## α-cristobalite SiO$_{2}$(101) with a single-silanol density of 4.9 nm⁻², band of the skeletal bend at Ru bonded to six C and O (mixed with the skeletal bend at C bonded to O and Ru; skeletal bend at CH bonded to two C and Ru; one mode per cell) at the reacting site after the step Ru(chd)(CO)3 → Ru(chd)(CO)2* + CO (chd = 1,3-cyclohexadiene), 1.6 nm² cell
r2SCAN+rVV10 results
remark: the product may have lower forms
share of the assigned vibration in the band: 27 %

## cubic lanthanum sesquioxide, point defect Cu$_\text{i}$
r²SCAN results
d$_{NN}$(Cu–O) at q = +3: 1.90 angstrom
d$_{NN}$(Cu–O) at q = +2: 1.87 angstrom
d$_{NN}$(Cu–O) at q = +1: 1.94 angstrom

## AlI on θ-CuAl$_{2}$(101), Al/Cu termination
detailed balance with unit sticking on rev-vdW-DF2 results
remark: this method missed its lab check on binding energies
log10(k$_{d}$/s⁻¹) for desorption at 200 °C: -4.6
log10(k$_{d}$/s⁻¹) for desorption at 300 °C: -1.1
log10(k$_{d}$/s⁻¹) for desorption at 400 °C: 1.4

## gas-phase reaction MoBr$_{4}$ + HCOOH → Mo(HCOO)Br$_{3}$ + HBr
CCSD(T)//ωB97X-D3(BJ) results
remark: the same calculation in ωB97M-V missed its lab check on transition metals' reaction enthalpies
H(products) − H(reactants) at 298 K: 19.1 kJ mol⁻¹